Calculated properties

Calculations on SiMe3(NMe2) adsorbed on fluorinated MgO(111), with 13.1 bridging F per nm² (adsorbed as the whole molecule, 1.09 per square nanometre) with HSE06-D3//r²SCAN+rVV10 (remark: not checked against measurements) yield an adsorbate binding energy E$_{b}$ (more negative = stronger binding) of -0.64 eV.
Calculations on Ru substituting for Ti at the coincidence interface of C54 TiSi2(001) with bcc Ta(110) (one solute atom per 1.18 nm², matched at 6:15 surface cells, rotated by 10.7°, Ta strained by 1.6% and 0.2%, with a the shortest axis and c the longest) with RPBE (remark: not checked against measurements; an idealized interface, with no sites tried inside the Ta) yield an E$_{seg}$ at the most stable segregation site, relative to a substitutional site in bulk TiSi$_{2}$ (negative if bound) of -0.74 eV.
Calculations on a complex of a Be atom occupying a B lattice site and a Be atom occupying a B lattice site in hexagonal BN (at the measured lattice, charge -1, spin 1/2, about C2 symmetry, nucleus: B with 3 N at 1.42 to 1.45 Å, 3.13 Å from the atom with the most spin) with HSE06 yield a ¹¹B quadrupolar coupling constant C$_{Q}$ of 3.85 MHz, a η$_{EFG}$ of 0.25, a ∫(ρ↑ − ρ↓) dV over the atom's Voronoi cell of 0.003 electrons and a local p-channel spin population (PAW-sphere projection) of 0.002 electrons.
With HSE06, we obtain for a complex of substitutional Se and a Ni interstitial in diamond cubic Si (charge +1, spin 1/2, about Cs symmetry, nucleus: Se with 1 Ni at 2.43 Å and 4 Si at 2.46 to 2.68 Å, part of the defect, 2.49 Å from the atom with the most spin) (remark: probably depends on the cell's size; the isotropic part lacks core polarization; in a test radical the isotropic part was over 25% off the all-electron value) a ⁷⁷Se isotropic hyperfine constant a$_{iso}$ of 1860 MHz and an anisotropic ⁷⁷Se hyperfine coupling constant b (A∥ = a + 2b) of -6.71 MHz.
Calculations on polar orthorhombic (Pca21) Hf0.5Zr0.5O2 with Y on 6.25% of the cation sites and Ta on 6.25% of the cation sites ((001) film at +2% biaxial strain, one quasi-random Hf14Zr14Y2Ta2O64 cell, uniform polarization reversal through the tetragonal structure) with LDA (remark: not checked against measurements; the tetragonal structure is no minimum here, so the path may pass by others) yield an energy of the switched state referenced to the as-built state, dopants staying on the same sites of -4.1 meV per formula unit and a switched charge density along c divided by two (P$_{s}$) of 49.6 μC cm⁻².
With ωB97M-V/C-PCM//B3LYP-D4, we obtain for the aqueous cleavage of the Si-H bond of Si(OSiH3)2(SiH3)-H (a cluster model of silicon's native oxide) by HF with H3O⁺ (3 more waters included explicitly, 1 mol dm⁻³ etchant with its components already associated, proceeds associatively) (remark: this method missed its lab check) a G$_{rel}$ of the reactant complex (RC) at 25 °C, with the infinitely separated reactants set to zero of 43.7 kJ/mol, a G$_{rel}$ of the 1st TS (Si–F formation with 2-fold H transfer, 25 °C, separated reactants as reference) of 79.8 kJ/mol, a relative Gibbs energy of the intermediate adduct (25 °C, separated reactants taken as zero) of 77.7 kJ/mol, a ΔG(TS2, Si–H cleavage + H transfer) vs. separated reactants at 25 °C of 95.7 kJ/mol and a Gibbs free energy of the product complex relative to the separated reactants at 25 °C of -83.3 kJ/mol.
Calculations on a complex of a B atom occupying a Si lattice site and a C atom occupying a N lattice site in β-N$_{4}$Si$_{3}$ (N site with 3 Si ligands, mean bond length 1.73 Å, net spin moment 0 μB when the charge is +2 and 1 μB when it is +1) with HISS (remark: such barriers missed their lab check, and real ones can be far lower) yield an E$_{b}$,p (classical, CC diagram, q = +1 before capture) of 0.18 eV and an activation barrier for capture of a hole at charge +1, Marcus model of 0.19 eV.
With r²SCAN+rVV10, we obtain for Hf$_{0.5}$Zr$_{0.5}$O$_{2}$ (polar orthorhombic, No. 29) doped with Sc on 3.12% of cation sites and H on 1.56% of anion sites (zero pressure, one Zr$_{16}$Hf$_{15}$ScO$_{63}$H SQS) an effective coordination of O atoms of 3.4, a mean bond length around O of 2.137 angstrom, an effective coordination of H atoms of 3.0 and a mean bond length around H of 2.182 angstrom.
With a mean-field microkinetic model on rev-vdW-DF2 (worse than guessing on published processes), we obtain for the thermal Cu(dmap)2/O$_{2}$/H$_{2}$ ALD process for Cu on Cu(111) (doses: 10 Pa for 2 s then 100 Pa for 10 s then 100 Pa for 10 s, with 5 s purges, dmap: 1-dimethylamino-2-propoxide) (remark: this model missed its lab check; deposition by the precursor itself is probably false at low temperatures; the precursor already loosens a ligand as it lands; the model has no sink for the precursor's carbon, so any that stays limits growth; saturation is unsure, as dense layers rebuild the surface; no growth of Cu, with solid Cu2O favoured; that may be false, as this functional puts deposition too far uphill) a net number of Cu atoms deposited per unit area per cycle at 100 °C of 0.00 atoms/nm².
With optB86b-vdW, we obtain for an antiparallel bilayer of GaSe-type AlSe on PtSe2 in AbC CbbC stacking (stacking listed bottom to top, anions in uppercase, layers strained to a common in-plane lattice constant) (remark: not checked against measurements) an electrostatic potential offset between vacuum plateaus (top minus bottom) of 111.9 mV.
With r2SCAN, we obtain for an As dangling bond backed by two Ga and one As, near the Al$_{2}$O$_{3}$/As-terminated GaAs(001) interface (1.6 Å into the GaAs from interface 2, the lower As-terminated (001) face of GaAs against Al2O3, total charge +1, reaction: As-H + H in a bond of the channel → bare As + H2) (remark: one path at one site in one model; a route with other bond changes is lower; the bonds that change differ from those named; an end point may not be fully relaxed; not checked against measurements) a barrier for the forward reaction of 1.96 eV.
Calculations on substitutional W in cubic diamond (C) (charge 0, spin 1, about Td symmetry, nucleus: C with 4 C at 1.52 to 1.54 Å, 5.07 Å from the atom with the most spin, mean of 12 alike) with DD-PBE0 on HSE06 geometries yield a ¹³C isotropic hyperfine parameter a$_{iso}$ of 1.10 MHz, a b(¹³C) (where A∥ = a + 2b) of 0.14 MHz and a ∫(ρ↑ − ρ↓) dV over the atom's Voronoi cell of 0.001 electrons.
Calculations on a Ta interstitial in AlGaSb$_{2}$ (P$\bar{4}$m2, no. 115) (chemically ordered alloy) with r²SCAN+rVV10 with HSE06 band edges (remark: a lower state may be missing) yield a q$_{max}$ (stable charge states) of 2 e and a lowest stable defect charge state of 0.00 e.
With r²SCAN on r²SCAN+rVV10 geometries, we obtain for a Pt atom (in a molecule with no bond to the surface; bonded to 8 C) of intact adsorbed Pt(MeCp)Me3 on clean NiAl(110) (1.08 nm⁻² coverage) a ground-state q$_{Bader}$(Pt) of 0.49 e.
With PBEsol ΔSCF on r²SCAN+rVV10 geometries, we obtain for an O atom (bonded to C, and to Hf of the surface) of intact adsorbed HCOOH on bare m-HfO$_{2}$(001) surface (0.95 nm⁻² coverage) (remark: not checked against measurements; the surface is metastable, as it has a lower form; at best metastable, as a reacted form is lower; a bond of the surface opens) an O 1s XPS chemical shift referenced to the O atom bonded to C in the free HCOOH molecule of -1.47 eV.
With CCSD(T)//ωB97X-D3(BJ), we obtain for the gas-phase dissociative ionization e⁻ + Co(EtCp)H → Co(EtCp) + H⁺ + 2 e⁻ (remark: not checked against measurements) a thermochemical threshold at 0 K of 16.59 eV.
Calculations on the reaction HCOOH* → CHOH* + O* on Rh(211) precovered with 1.7 acac per nm² (1.78 nm² cell, acac: acetylacetonate) with harmonic transition-state theory on rev-vdW-DF2 (remark: this method missed its lab check on clean surfaces' barriers) yield a 200 °C forward rate constant, log10(k/s⁻¹) of 2.1, a 300 °C forward rate constant, log10(k/s⁻¹) of 3.7, a 400 °C forward rate constant, log10(k/s⁻¹) of 4.9 and a log₁₀(k_−1/s⁻¹), reverse step, per site with θ = 1 for each reacting adsorbate, T = 300 °C of 1.9.
Calculations on a Cu atom occupying a Hf lattice site in hafnon (HfO$_{4}$Si) (charge -1, spin 1, about C2v symmetry, nucleus: Si with 4 O at 1.61 to 1.63 Å, 2.67 Å from the atom with the most spin) with DD-PBE0 on HSE06 geometries (remark: the isotropic part lacks core polarization) yield a ²⁹Si a$_{iso}$ of 10.7 MHz and a ²⁹Si anisotropic hyperfine parameter b (with A∥ = a + 2b) of 0.66 MHz.
With r²SCAN+rVV10, we obtain for the reaction Al(PEt3)* + 3 F* → Al vacancy + AlF3(PEt3)(g) at a top Al atom (originally bonded to 3 F and 3 O) on fluorinated alpha-Al$_{2}$O$_{3}$(0001), 10.2 F/nm² (restructured surface, 1.37 nm² supercell) (remark: not checked against measurements; the surface has many rebuilt forms, and lower ones may exist) a ΔE$_{des}$ of the etch product of 5.34 eV.
Calculations on an O atom (bonded to 2 In and 1 Ga; 3.16 Å from the defect) at an O vacancy (charge 0; the missing O was bonded to 1 In and 2 Ga; nearest metals In at 1.7 Å, Ga at 1.8 Å, Ga at 2.6 Å, Ga at 3.1 Å and In at 3.8 Å) in amorphous In-Ga-Zn-O (In:Ga:Zn = 3:2:1) with r2SCAN (remark: such values missed their lab check; a learned potential made the glass) yield a ¹⁷O quadrupole coupling C_Q (eQV_zz/h) of 4.01 MHz and a quadrupolar asymmetry of 0.58.
With r2SCAN, we obtain for a Be atom occupying a Zr lattice site in HfO$_{4}$Zr (P$\bar{1}$, no. 2) (chemically ordered alloy) (remark: this charge state isn't settled) an on-site magnetic moment of Be in the +1 charge state, integrated over the PAW sphere of 0.00 Bohr magnetons.
With r2SCAN, we obtain for a free-standing [0001] NW (diameter 1.02 nm) of NTa$_{2}$ (P$\bar{3}$m1, no. 164) (wire stoichiometry Ta$_{20}$N$_{10}$, 30 atoms in the 1D unit cell) a fractional coordination loss 1 − ⟨Z⟩/Z$_{bulk}$ of the ideal cut (neighbors within 2.61 Å) of 22 % and a share of atoms with fewer nearest neighbours than in the bulk (ideal cut) of 53 %.
Calculations on an O atom (of a hydroxyl; neighbours Ga at 1.97 Å (which has 4 O), In at 2.21 Å (6 O), In at 2.42 Å (6 O); H at 0.995 Å; 1.0 Å from the defect) at interstitial H (charge +1; as a hydroxyl; nearest metals Ga at 2.3 Å, In at 2.6 Å, In at 2.6 Å, Ga at 2.7 Å and Ga at 2.7 Å) in amorphous In-Ga oxide (In:Ga = 1:2) (1 eV broadening, energy scale calibrated to ZnO's measured peak) with LAK with a full core hole on r²SCAN geometries (remark: not checked against measurements; a learned potential made the glass) yield an absolute height of the 1st of 2 peaks in the oxygen K-edge absorption spectrum of 1.21 Mb and a σ$_{peak}$ (O K-edge, 2nd of 2 peaks) of 1.36 Mb.
With optB88-vdW//rev-vdW-DF2, we obtain for Ni(PF$_{3}$)$_{2}$(ads) → Ni(PF$_{3}$)(ads) + PF$_{3}$(ads) on δ-Ni$_{2}$Si(100) with Ni termination, axes b < a < c (remark: this method puts whole depositions too far uphill) a ΔE$_{rxn}$ (species adsorbed separately) of -1.05 eV.